DFT results

amorphous Ga-Zn-O with Ga:Zn = 1:5, O atom (bonded to 2 Ga and 1 Zn at 1.83 to 1.95 Å), defect-free, quenched sample 3 by DFT-r2SCAN (remark: such values missed their lab check; a learned potential made the glass) -> ¹⁷O QCC (C_Q) 4.26 MHz, η_Q 0.81
amorphous Ga₂O₃ (a-Ga₂O₃), O atom (bonded to 3 Ga; 2.50 Å from the defect) at an O vacancy with one H 2.4 Å away (charge -1; as H on metal; the missing O was bonded to 4 Ga; the metals nearest to the vacant site are Ga at 1.2 Å, Ga at 1.5 Å, Ga at 3.2 Å, Ga at 3.4 Å and Ga at 3.4 Å) by HSE06 on r²SCAN geometries (remark: such values missed their lab check; a learned potential made the glass; metals trap two of the electrons) -> ¹⁷O QCC (C_Q) 6.03 MHz
amorphous In-Zn-O with In:Zn = 1:2, O atom (bonded to 1 In and 3 Zn; 3.96 Å from the defect) at interstitial H (charge -1; as a hydroxyl; nearest metals Zn at 2.3 Å, Zn at 2.4 Å, In at 2.8 Å, Zn at 3.0 Å and In at 3.0 Å) by LAK on r²SCAN geometries (remark: such values missed their lab check; a learned potential made the glass; it may ionize in a larger cell; metals trap two of the electrons, and in HSE06 such forms are almost never as stable as charge +1) -> ¹⁷O QCC (C_Q) -1.21 MHz
amorphous Ga-Zn oxide (Ga:Zn = 1:1), O atom (bonded to 2 Ga and 1 Zn; 2.68 Å from the defect) at interstitial H (charge -1; as a hydroxyl; nearest metals Zn at 2.4 Å, Ga at 2.4 Å, Zn at 2.4 Å, Zn at 2.6 Å and Ga at 3.2 Å) by LAK on r²SCAN geometries (remark: such values missed their lab check; a learned potential made the glass; metals trap two of the electrons; includes a lasting rearrangement of the glass) -> ¹⁷O QCC (C_Q) 4.70 MHz
amorphous In-Ga-Zn oxide (In:Ga:Zn = 3:2:1), O atom (bonded to 1 In and 2 Ga; 3.82 Å from the defect) at an O vacancy (charge 0; the missing O was bonded to 1 In and 2 Ga; nearest metals In at 1.7 Å, Ga at 1.8 Å, Ga at 2.6 Å, Ga at 3.1 Å and In at 3.8 Å) by DFT-r2SCAN (remark: such values missed their lab check; a learned potential made the glass) -> ¹⁷O QCC (C_Q) 6.02 MHz, η_Q 0.11
amorphous In-Ga-O with In:Ga = 1:5, O atom (bonded to 2 Ga; 3.11 Å from the defect) at interstitial H (charge -1; as a hydroxyl; nearest metals Ga at 2.6 Å, In at 2.7 Å, Ga at 2.8 Å, Ga at 3.1 Å and Ga at 3.2 Å) by DFT-r2SCAN (remark: such values missed their lab check; a learned potential made the glass; metals trap two of the electrons, and in HSE06 such forms are almost never as stable as charge +1; includes a lasting rearrangement of the glass) -> ¹⁷O QCC (C_Q) -7.32 MHz, η_Q 0.27
amorphous In-Ga-Zn oxide (In:Ga:Zn = 3:1:1), O atom (bonded to 2 In and 1 Ga; 3.36 Å from the defect) at an O vacancy with one H 2.2 Å away (charge -1; as H on metal; the missing O was bonded to 4 In; the metals nearest to the vacant site are In at 1.8 Å, In at 2.0 Å, In at 2.4 Å, In at 2.6 Å and In at 3.7 Å) by LAK on r²SCAN geometries (remark: such values missed their lab check; a learned potential made the glass; it may ionize in a larger cell; metals trap two of the electrons, and in HSE06 such forms are almost never as stable as charge +1) -> ¹⁷O QCC (C_Q) 4.80 MHz
amorphous Ga-Zn-O with Ga:Zn = 2:1, O atom (bonded to 2 Ga and 1 Zn at 1.79 to 1.96 Å), defect-free, quenched sample 3 by HSE06 on r²SCAN geometries (remark: such values missed their lab check; a learned potential made the glass; the sign means little, as η is near 1) -> ¹⁷O QCC (C_Q) 4.58 MHz